tin telluride (SnTe) [Pnma, No. 62] by HSE06 with spin-orbit coupling => E_inv (HSE06, negative for inverted bands) 0.80 eV, HSE06+SOC band gap 0.00 eV, topological bandgap E_g,topo (HSE06) 0.00 eV
strontium hexaboride (SrB₆) [Pm3̄m, No. 221] by HSE06 with spin-orbit coupling => E_inv (HSE06, negative for inverted bands) 0.41 eV, HSE06+SOC band gap 0.41 eV, topological bandgap E_g,topo (HSE06) 0.00 eV